DFT results

non-crystalline InGaZnO4, O atom (bonded to 1 Ga and 3 Zn; 2.26 Å from the defect) at an O vacancy (charge +2; the missing O was bonded to 1 In, 1 Ga and 2 Zn; nearest metals Ga at 2.0 Å, Zn at 2.1 Å, Zn at 2.2 Å, In at 2.4 Å and Ga at 3.5 Å); r2SCAN (remark: not checked against measurements; a learned potential made the glass; without the cell's charged background, about 0.2 eV higher per unit of positive charge; with the core hole its sign may differ); initial-state O 1s binding-energy shift (relative to its element's mean in the defect-free film): 0.38 eV; initial-state O 1s binding-energy shift (relative to the same atom without the defect): 0.76 eV